Simulation summary

[r²SCAN+rVV10] ordered Hg0.6Cd0.4Te (R3m, rhombohedral): total magnetic moment per atom = 0.0 Bohr magnetons per atom
[derived from G₀W₀@HSE06] ScGeSeF5 (Imma, orthorhombic): G0W0 correction to the HSE06 band gap = 1.85 eV
[r²SCAN+rVV10] Zr10O14N2Se3 (I-4m2, tetragonal): total magnetic moment per atom = 0.0 Bohr magnetons per atom
[r2SCAN meta-GGA] BaCrHfO6 (P21/m, monoclinic): total magnetic moment per atom = 0.0 Bohr magnetons per atom
[r²SCAN+rVV10] LiBi2AsTe2 (P-3m1, trigonal): volume = 28 Å³ per atom
[PBEsol+DMFT at 600 K with a fixed double counting, paramagnetic] Fe5Co3Ni2 (P2/m, monoclinic): DMFT gap in the paramagnetic phase = 0.0 eV, largest equal-time local moment along one axis in DMFT = 2.68 μ_B, maximum single-axis long-lived local moment of the paramagnetic phase from DMFT = 2.40 μ_B
[diffusion Monte Carlo on cohesion (with LDA's fixed nodes)] Be23Si5N22 (Pm, monoclinic): DMC atomization energy per atom = 5.42 eV per atom
[r²SCAN+rVV10] BiGaTiS5 (P-1): volume = 23 Å³ per atom
[r2SCAN meta-GGA] K8Ag2MoS8 (C2, monoclinic): modulus of elasticity in shear = 6 GPa, Young modulus = 15 GPa
[r2SCAN meta-GGA] DyMnSi (P4/nmm, tetragonal): volume = 19 Å³ per atom
[r2SCAN meta-GGA] AlF (P3, trigonal), NM calculation: calculated density = 2.86 g/cm3, energy of cohesion = 4.70 eV per atom, Fermi-level density of states = 0.107 per eV per atom
[r2SCAN meta-GGA] Sc3RhC4 (Immm), (100) surface: work function φ = 3.8 eV